1. tetragonal TiAlN2 (I41/amd, No. 141), C at an interstitial site (C_{i}), lowest-energy site, kick-out configuration with C on the N site, C coordinated by 1 N, host N displaced from lattice sites: DFT (r2SCAN) vibrational energy ħω of C in the fixed host (lowest of three modes) 80 meV, vibrational energy ħω of C in the fixed host (middle of three modes) 92 meV, vibrational energy ħω of C in the fixed host (highest of three modes) 134 meV
2. W (Pm-3n), C trapped at a vacancy, the lowest of the inequivalent W sites, C next to 6 W: DFT (r2SCAN) vibrational energy ħω of C in the fixed host (lowest of three modes) 38 meV, vibrational energy ħω of C in the fixed host (middle of three modes) 54 meV, vibrational energy ħω of C in the fixed host (highest of three modes) 57 meV